DFT results

1. IrRhPt10 (space group I4/mmm): r²SCAN+D3(BJ)-ATM+SOC E_form 0.01 eV/atom
2. Ga3P2As (space group I-4m2, #119), in the Al3P2As lattice: HSE06 calculated min. direct gap 2.166 eV
3. ordered Hg0.5Zn0.5S0.5Se0.5 (space group R3m, #160): Stillinger-Weber (force field) lowest zone-center optical phonon frequency (negative if imaginary) 68.91 1/cm
4. NbIr4 (space group I4/m): PBEsol mean density of states in a window of roughly ±0.2 eV centred on EF 0.810 states/eV per atom, GH 191.6 GPa, E_VRH 484.3 GPa, elastic stiffness coefficient c11 571.9 GPa, elastic stiffness coefficient c12 205.4 GPa, elastic stiffness coefficient c13 250.1 GPa
5. ordered ZnGePSb0.5As0.5 (space group P1, #1): DD-RSH-CAM+SOC calculated band gap Eg 1.10 eV
6. Ti3Se4Te2 (space group P3m1, #156): optB88-vdW E_form -1.02 eV/atom
7. Ta4Nb3 (space group P6/mmm, #191): PBEsol+DMFT long-time d-shell moment in the paramagnet (maximum over sites) 0.000 μB, largest instantaneous d-shell magnetic moment 1.719 μB, quasiparticle mass enhancement 1.029
8. ordered Sr0.5Ca1.5Li (space group P4mm, #99), in the SrCa3Zn2 lattice: PBEsol basal-plane ρe-ph at 300 K 19.10 micro-ohm cm, phonon-limited resistivity along the c axis at 300 K 20.61 micro-ohm cm, λep 0.350, average distance an electron travels between collisions at 300 K 10.64 nm
9. SrCa5O6 (space group C2/m, #12), (001) in-plane biaxial strain of -0.5%: HISS calculated band gap Eg 6.04 eV
10. NaYAs2O7 (space group C2, #5), +2% axial strain along [100] at fixed cross-section: v2-sregTM calculated band gap Eg 3.94 eV
11. K2WO2F4 (space group C2/m, #12): optB88-vdW (remark: doubtful) electron effective mass 7.09 m_e
12. Y2LiSn (space group P4/mmm, #123): PET-OMAD-S (machine-learned potential) mean atomic volume 24.4 Å³/atom
13. Li4H2O2BrCl (space group Pm): PBEsol lowest zone-center optical phonon frequency (negative if imaginary) 60.53 1/cm, orientationally averaged electronic relative permittivity εr,∞ 3.037, n∞ (orientational average) 1.743
14. CaInAlCl6 (space group P312, #149): HISS (remark: doubtful) hole effective mass (harmonic mean over directions) 0.767 m_e
15. Zr2O (space group P-3m1, #164): PBEsol mean atomic volume 15.7 Å³/atom
16. ordered Ga0.8Al0.2P0.2As0.8 (space group R3m, #160), (0001) in-plane biaxial strain of -0.75%: HSE06 lowest zone-center optical phonon frequency (negative if imaginary) 48.64 1/cm